DFT results

gallium antimonide (GaSb) (space group I4̄m2, no. 119), -1.5% strain applied along the [110] axis by DFT (PBEsol) -> lowest optical-branch frequency at the BZ center (negative for an imaginary mode) 54.79 1/cm
tin carbide (SnC) (space group P3m1, no. 156) by r2SCAN meta-GGA -> cell volume per atom 16.1 Å³ per atom
W₂S₃Se (space group Pmm2, no. 25), +2% strain applied along the [001] axis by HSE06@PBE -> computed band gap Eg 1.29 eV
Ca₃Ag₃As₂P (space group P6̄2c, no. 190) by DFT (PBEsol) -> E_f -0.80 eV per atom
MnCoPdNi (space group Pmm2, no. 25), +4.5% biaxial (001) strain at constant perpendicular cell length by DFT (PBEsol) -> net magnetization 1.59 Bohr magnetons per atom
anatase-type zirconia by RPBE -> Hill-averaged shear modulus GH 40.21 GPa, Young's modulus (Voigt–Reuss–Hill average) 111.5 GPa, ΔE relative to the rutile structure -53.09 meV atom⁻¹, Voigt-Reuss-Hill Poisson ratio ν_VRH 0.386, polycrystalline longitudinal sound velocity 6.875 km/s; vs experiment: ZrO2 (monoclinic, P21/c): shear modulus 97 GPa (polycrystal, extrapolated to zero porosity); ZrO2 (phase not stated): Young's modulus 200 GPa, Poisson's ratio 0.3 (engineering ceramic), longitudinal speed of sound 7020 m/s (ceramic, sample density 5.70 g/cm3)
HfTiGa4 (space group Pmmm) by PET-OMat-S (machine-learned potential) (remark: without LO-TO splitting) -> highest phonon wavenumber at q = 0 (without LO–TO splitting) 254 1/cm
SnBiSbTe4, sheet by DFT (PBE) -> electron effective mass 0.11 m₀
AgBeN (space group P2₁/c, no. 14) by DFT (PBEsol) -> mh* (harmonic average over directions) 0.719 m₀, Hill-averaged shear modulus GH 39.90 GPa, Young's modulus (Voigt–Reuss–Hill average) 107.5 GPa, Voigt-Reuss-Hill Poisson ratio ν_VRH 0.347, polycrystalline longitudinal sound velocity 5.191 km/s
Al₃GaSb₂As₂ (space group Fmm2, no. 42) by GW (G₀W₀@PBEsol) -> computed band gap Eg 1.00 eV
ZnSn5O6, sheet by DFT (PBE) (remark: doubtful) -> electron affinity (EA) 1.98 eV
BeAu₄S₆ (space group R3̄m, no. 166) by DFT (PBE) -> density of states within about 0.4 eV of the Fermi energy 0.328 states/eV per atom
B₄NAs₃ (space group Pmm2, no. 25) by DFT (PBE) -> cell volume per atom 11.8 Å³ per atom
CsKSiF6 (space group F-43m), +1.5% uniaxial strain along [110], other dimensions held by DFT (PBEsol) -> average distance from each atom to its closest neighbor 2.008 Å, minimum first-shell distance around F 1.711 Å, longest F–X distance (X = first-shell neighbor) 1.712 Å
SrAl₂B₂S₇ (space group R32, no. 155) by PBE+D3(BJ) -> cell volume per atom 26.4 Å³ per atom
AgCu₃O₂ (space group Cmce, no. 64), +2% isotropic strain within the (001) plane by PET-OMAD-S (machine-learned potential) -> cell volume per atom 13.8 Å³ per atom